Computed values

crystal & system & functional & remark & result \\
\hline
O_i in a-In$_{2}$O$_{3}$ & averaged over sites & DD-PBE0 + transition-state theory with r²SCAN prefactors & a learned potential made the glass; not checked against measurements; it may sooner change its charge at most sites; a lower hop is often missed; leaves out hops that are too fast for the theory, which lowers the mean & log10 of the excess oxide-ion jump frequency per second via the lowest-barrier path, q = -2, at 100 °C 0.8; log10 of the excess oxide-ion jump frequency per second via the lowest-barrier path, q = -2, at 250 °C 4.3; log10 of the excess oxide-ion jump frequency per second via the lowest-barrier path, q = -2, at 400 °C 6.3 \\
an interstitial O2 molecule in amorphous In-Ga oxide (In:Ga = 1:5) & mean over sites beside voids & DD-PBE0 + transition-state theory with r²SCAN prefactors & a learned potential made the glass; not checked against measurements; only 4 of 8 sites gave a value; it may sooner change its charge at most sites; a lower hop is often missed; one hop doesn't show how mobile it is & log10 k for the minimum-barrier hop of O$_{2}$ to a new site (k in s⁻¹), q = 0, at 100 °C -15.7; log10 k for the minimum-barrier hop of O$_{2}$ to a new site (k in s⁻¹), q = 0, at 250 °C -7.7; log10 k for the minimum-barrier hop of O$_{2}$ to a new site (k in s⁻¹), q = 0, at 400 °C -3.2 \\
H interstitial in an amorphous In-Hf mixed oxide (In:Hf = 5:1 by moles of metal) & averaged over sites & r²SCAN + transition-state theory & a learned potential made the glass; not checked against measurements; in r2SCAN it would probably ionise first at some sites & log10 k$_{hop}$(100 °C) in s⁻¹, minimum-E$_{a}$ H migration between metal cations, defect charge -1 1.4; log10 k$_{hop}$(250 °C) in s⁻¹, minimum-E$_{a}$ H migration between metal cations, defect charge -1 4.8; log10 k$_{hop}$(400 °C) in s⁻¹, minimum-E$_{a}$ H migration between metal cations, defect charge -1 6.7 \\
interstitial molecular N$_{2}$ in amorphous In-Ga-Zn-O with In:Ga:Zn of 1:1:2 & mean over sites beside voids & HSE06 + transition-state theory with r²SCAN prefactors & a learned potential made the glass; not checked against measurements; a lower hop is often missed; one hop doesn't show how mobile it is & log10 k for the minimum-barrier hop of N$_{2}$ to a new site (k in s⁻¹), q = 0, at 100 °C -14.0; log10 k for the minimum-barrier hop of N$_{2}$ to a new site (k in s⁻¹), q = 0, at 250 °C -6.3; log10 k for the minimum-barrier hop of N$_{2}$ to a new site (k in s⁻¹), q = 0, at 400 °C -2.1 \\